Computed values

Compound & System & Functional & Remark & Mean anion–cation relative displacement [Å] & Anion effective charge Z$_{eff}$ averaged over its displacement [e] \\
\hline
wurtzite AlN with Li on 2.08% of the cation sites and Si on 4.17% of the cation sites & stress-free, one quasi-random Al45Si2LiN48 cell, uniform polarization reversal through the layered hexagonal structure & r2SCAN+rVV10 & - & 1.173 & -2.97 \\
Pca2₁ ZrO$_2$ & -3% biaxially strained (101) film, homogeneous polarization reversal by polar/spacer layer interchange & r2SCAN+rVV10 & - & 0.624 & -1.99 \\
HfO$_2$:Sc (Pca2₁, 6.25% cation-site substitution, 1.56% of O sites vacant for charge balance) & uniform switching with polar-spacer interchange, (001) film, ε$_{biax}$ = -1%, one quasirandom Hf$_{30}$Sc$_2$O$_{63}$ cell & r2SCAN+rVV10 & - & 0.555 & -1.98 \\
Sc,P-codoped polar orthorhombic HfO$_2$ (Pca2₁) with 3.12% Sc and 3.12% P on the cation sites & zero external stress, single Hf$_{30}$ScPO$_{64}$ SQS cell, concerted ferroelectric switching via tetragonal geometry & r2SCAN+rVV10 & the tetragonal structure is distorted & 0.519 & -1.94 \\